Computed values

- amorphous InGaZnO4 (cooled at 270 K/ps), In atom (bonded to 6 O; 2.37 Å from the defect) at an O vacancy (charge +2; the missing O was bonded to 3 In and 1 Zn; nearest metals In at 1.8 Å, Zn at 2.2 Å, In at 2.4 Å, In at 2.6 Å and Zn at 3.3 Å): LAK on r2SCAN geometries (remark: such values missed their lab check, which had only other elements; a learned potential made the glass; includes a lasting rearrangement of the glass) quadrupole coupling C_Q of ¹¹⁵In 305 MHz